DFT results

At the PBE0-D3(BJ)/SMD//B3LYP-D4 level, H3PO4-induced splitting of Sc(OH)2(H2O)-NHSc(OH)2(H2O) (ScN model cluster) at its Sc–N bond under aqueous conditions (3 additional explicit waters, etchant concentration 1 mol/L, via initial coordination of the entering group to the metal) (remark: this method missed its lab check; includes the metal's uptake of water; the metal may hold too few waters; forms with a further bridge, which can be much lower, were left out) shows a Gibbs free energy change from the separated reactants to the bond-intact intermediate bearing a new non-water ligand on the metal center at 25 °C of -146.0 kJ/mol and a ΔG_TS2 (Sc-N breaking + H transfer, T = 25 °C, relative to the free reactants) of -82.7 kJ/mol.
According to ωB97M-V/SMD//B3LYP-D4, the aqueous cleavage of the Zn-O bond of Zn(OH)(H2O)2-OZn(OH)(H2O)2 (a cluster model of an oxide of In, Ga, Zn or Sn, such as IGZO or ITO) by H2O2 (keeping its O-O bond) (3 additional explicit waters, etchant concentration 1 mol/L, via initial coordination of the entering group to the metal) (remark: this method missed its lab check; includes the metal's uptake of water; the metal may hold too few waters; forms with a further bridge, which can be much lower, were left out) has a Gibbs free energy change from the separated reactants to the bond-intact intermediate bearing a new non-water ligand on the metal center at 25 °C of -9.2 kJ/mol and a ΔG of the product complex vs. separated reactants (25 °C) of 6.0 kJ/mol.